crystal	symmetry	system	method	remark	result
a-SiO2 with 4.1 surface OH sites per nm²	-	band of the rock of CH3 bonded to C (mixed with the C-C stretch of CH2 bonded to C and Si; wag of CH2 bonded to C and Si; the lower in wavenumber of 2 such; one mode per cell) at the reacting site before the step O-H* + O-Si(nPr)Cl2* → (O)2Si(nPr)Cl* + HCl (earlier: Si(nPr)Cl3 binds at O-H and loses Cl as HCl), 1.5 nm² cell	r2SCAN+rVV10	one small patch, and a learned potential made the glass	relative contribution of the named vibration to the band 39 %
the gas-phase dissociation SbCl2(NEtMe) → SbCl2 + NEtMe	-	-	PBE0-D3(BJ)//ωB97X-D3(BJ)	not checked against measurements	D_0 2.28 eV
In-Zn-O in the amorphous phase (In:Zn at. ratio 1:1)	-	Zn atom (bonded to 4 O at 1.91 to 2.01 Å), defect-free, quenched sample 5	HSE06 on r2SCAN geometries	such values missed their lab check; a learned potential made the glass; the sign means little, as η is near 1	⁶⁷Zn quadrupole coupling constant (C_Q) -14.2 MHz
shorted metal-ferroelectric-metal structure of Pca2_1 HfO2(111) with Ru(0001) as top and bottom electrodes	-	6 cation planes thick, hcp Ru strained to fit the film, abrupt single-domain model, polarization counted from cubic fluorite, with 1/2 F added for each outermost cation at its top interface, polarized away from the top interface, at the interface that the polarization points away from	r2SCAN+rVV10	not checked against measurements	distance between the film's outermost cation plane and the first electrode plane 3.49 angstrom; buckling of the first electrode layer 0.23 angstrom; σ_Bader (electrode half next to the interface) 3.39 e/nm²; average net charge on the film's outermost fluorine atoms from Bader analysis -0.75 e; average net charge on the film's outermost oxygen atoms from Bader analysis -1.20 e; max. height of film F above the film's terminating cation layer 1.65 angstrom
Ta2AlC	P63/mmc	Ca on Ta's site	PBEsol on r2SCAN geometries	not checked against measurements	Ca impurity formation energy, referenced to bulk Ca and bulk Ta 1.98 eV
cluster of 3 cobalt atoms on a bare (10-10)-oriented wurtzite ZnO substrate	-	lowest form found, unreacted with the surface	r2SCAN+rVV10	this method missed its lab check; rests on an intact structure that is metastable against reacting with the surface	E_b = [n E_adatom/slab − E_cluster/slab − (n − 1) E_slab]/n 0.59 eV; energy to remove one atom from the cluster as an isolated adatom 0.91 eV; average binding energy per atom of the supported cluster, free-atom reference (positive = bound) 3.07 eV
CH4 adsorbed on GaAs(100)-(2×2), ending in As dimers with one H each	-	coverage 0.78 per nm², intact	r2SCAN+rVV10	-	min. nonbonded d(H···Ga), H in adsorbate, Ga in surface 3.20 angstrom; maximum change in C–H bond length upon adsorption 0.003 angstrom
amorphous mixed oxide of indium, gallium and zinc in the atomic proportions 3:1:1	-	In atom (bonded to 6 O; 3.45 Å from the defect) at an O vacancy (charge +2; the missing O was bonded to 1 In and 2 Ga; nearest metals Ga at 2.1 Å, Ga at 2.2 Å, In at 2.8 Å, In at 3.4 Å and In at 3.5 Å)	r²SCAN	such values missed their lab check, which had only other elements; a learned potential made the glass	¹¹⁵In C_Q 165 MHz; electric field gradient asymmetry parameter 0.61
In-Zn-O in the amorphous phase (In:Zn at. ratio 5:1)	-	O atom (bonded to 4 In; 3.32 Å from the defect) at an O vacancy holding one H (charge +1; as H on metal; the missing O was bonded to 3 In; nearest metals In at 2.0 Å, In at 2.0 Å, In at 2.2 Å, Zn at 3.3 Å and In at 3.6 Å)	HSE06 on r2SCAN geometries	such values missed their lab check; a learned potential made the glass	¹⁷O quadrupolar coupling constant C_Q 3.12 MHz
regular Si atom (as a self-trapping site) near the interface of HfO2/SiO2 on Si0.75Ge0.25(001) strained to Si	-	0.2 Å into the amorphous HfO2 from interface 2, the first interface of SiO2 with HfO2, at a site bonded to 4 O	HSE	one site in one model; shallow levels aren't counted	stable charge from the valence band maximum to the conduction band minimum of Si0.75Ge0.25 0.00 e
gaseous RhCp(CO)(NCMe)	-	name: (acetonitrile)(carbonyl)(cyclopentadienyl)rhodium	B2GP-PLYP-D3(BJ)//ωB97X-D3(BJ)	not checked against measurements; the ion may have a lower form	EA_ad (rearranged anion structure) 0.56 eV
Al vacancy near the pseudomorphic Al0.5Ga0.5N/GaN(0001) interface	-	6.0 Å into the Al0.5Ga0.5N from interface 2, the N face, (000-1), of GaN against Al0.5Ga0.5N, at a site bonded to 4 N, Fermi level at the VBM of GaN, against fcc Al	HSE	one site in one model; the defect moves or rebonds away from this site; not converged with the cell's size; a hybrid's energy for a metal is a doubtful reference; not checked against measurements	E^f (q = +4) 7.80 eV; E^f (q = +3) 7.65 eV
the reaction HI* → H* + I* on Ru(0001) precovered with 2.9 CH2CHCH2 per nm²	-	1.02 nm² cell	r2SCAN+rVV10//rev-vdW-DF2	not checked against measurements	Δ_rE for separately adsorbed species -2.59 eV
gallium mononitride	-	pair made of iron at the gallium position and beryllium at an interstitial site (Fe_Ga–Be_i), charge 0, Cs symmetry, local vibrational mode: the 3rd highest of 4 found about its light atoms, in a phonon gap	RPBE at r2SCAN's lattice	its lab check passed, but had no case like this	harmonic wavenumber ν̃ 405 cm⁻¹
cubic wolfram	#229	osmium diffusing by the vacancy mechanism, on W's site, paired with a vacancy of W	r²SCAN	not checked against measurements	activation energy for migration in three dimensions 1.77 eV; highest saddle-point energy for solute jumps, relative to the most stable solute–vacancy pair 1.66 eV; vacancy–solute binding energy, positive for attraction 0.52 eV
Ti(NMe2)4 adsorbed on fluorinated rutile TiO2(110), with 5.2 terminal F and 5.2 bridging F per nm²	-	coverage 0.87 per nm², intact	r2SCAN+rVV10	the gap nearly closes, so it's sensitive to the cell and method; the surface is metastable, as it has a lower form; at best metastable, as a reacted form is lower in r2SCAN+rVV10	slab deformation energy 0.91 eV; E_def(adsorbate) 1.63 eV; interaction term of the adsorption energy, with adsorbate and surface in their deformed geometries -4.27 eV; dispersion component of the adsorption energy from the nonlocal correlation functional -0.74 eV
clean Co(0001) surface	-	surface Co atom (bonded to 9 Co, and to C and W of the adsorbate; level with the adsorbate-free surface's top heavy atom) beside the adsorbed product of the step W(CO)5* → W(CO)4* + CO* (earlier: W(CO)6 dissociates at its bond to CO), coverage 1.19 per nm²	PBEsol ΔSCF on r2SCAN+rVV10 geometries	its lab check passed, but had no case like this; the product may have lower forms; about the mean of a spin-split line	Co 2p3/2 CLS relative to the substrate component 0.02 eV
HfSiO4	I41/amd	Al on Si's site next to a vacancy of O, charge 0, spin 1/2, about Cs symmetry	PBEsol on HSE06 geometries	-	total spin-up minus spin-down population of the Al atoms 0.39 electrons; total spin-up minus spin-down population of the Hf atoms 0.28 electrons; total spin-up minus spin-down population of the O atoms 0.33 electrons; total spin-up minus spin-down population of the Si atoms 0.01 electrons
tetragonal AlTiN2	#141	V_N–I complex, I next to 3 Al and 3 Ti and 10 N, including the vacancy's formation, I taken from I2 gas, removed N referred to the pure element	PBEsol on rescaled r2SCAN geometries	not checked against measurements; the small cell strains the trapped impurity, raising its energy	heat of solution without zero-point correction 11.72 eV; ZPE-corrected solution energy (ZPE from r2SCAN) 11.76 eV
orthorhombic titanium monosilicide	#62	diffusion of interstitial phosphorus, in the fastest direction, along [010]	r2SCAN + harmonic transition-state theory	not checked against measurements; most of the impurity would be trapped at vacancies, so a measured diffusivity would be lower	base-10 logarithm of the diffusivity D (m²/s) at 100 °C -26.2; base-10 logarithm of the diffusivity D (m²/s) at 400 °C -17.5; base-10 logarithm of the diffusivity D (m²/s) at 800 °C -13.5; activation energy for diffusion from the Arrhenius slope at 400 °C 1.43 eV; log10 of the diffusion pre-exponential factor D_0 (m²/s) at 400 °C -6.8
bare Si(100) slab with p(2×2) dimer buckling	-	O atom (bonded to Mo, and to Si of the surface; O-Mo 1.83 Å, O-surface Si 1.74 Å) of intact adsorbed MoO2Cl2, coverage 0.85 per nm²	r2SCAN ΔSCF on r2SCAN+rVV10 geometries	not checked against measurements; at best metastable, as a reacted form is lower; less sure, as electrons probably drifted into a level that the hole pulls down	O 1s XPS chemical shift referenced to the O atom bonded to Mo in the free MoO2Cl2 molecule -2.13 eV; final-state relaxation contribution to the O 1s chemical shift from oxygen bonded to molybdenum in the free MoO2Cl2 molecule -2.36 eV
In-Ga-O in the amorphous phase (In:Ga at. ratio 1:1)	-	Ga atom (bonded to 5 O; 3.74 Å from the defect) at an O vacancy (charge +2; the missing O was bonded to 3 Ga; nearest metals Ga at 2.0 Å, Ga at 2.2 Å, Ga at 2.3 Å, Ga at 3.2 Å and In at 3.5 Å)	r²SCAN	such values missed their lab check; a learned potential made the glass; the sign means little, as η is near 1	⁷¹Ga quadrupolar coupling constant C_Q 20.9 MHz; electric field gradient asymmetry parameter 0.97
O_i near the interfaces of the HfO2/SiO2/Si(110) stack	-	0.4 Å into the Si from interface 1, the upper (110) face of Si against SiO2, bonded to 2 Si at charge 0	HISS	one site in one model; shallow levels aren't counted	single stable charge state over the full range of E_F in the Si gap 0.00 e
cubic boron nitride	#216	vanadium at the boron position, charge -1, spin 3/2, about C3v symmetry, nucleus: N with 3 B at 1.50 to 1.51 Å and 1 V at 1.86 Å, 1.86 Å from the atom with the most spin, mean of 3 alike	HSE	-	isotropic ¹⁴N hfcc -3.03 MHz; axial part b of the ¹⁴N hyperfine interaction (A∥ = a_iso + 2b) -0.30 MHz; ¹⁴N nuclear quadrupole coupling constant -2.59 MHz; asymmetry parameter η 0.08; site spin magnetisation (Voronoi-cell integration) 0.041 electrons; s contribution to the site's PAW-sphere spin magnetisation -0.003 electrons